Computed values

According to r²SCAN, CuGaMoO5 (P-1) has a magnetization M of 0.00 μ_B/atom.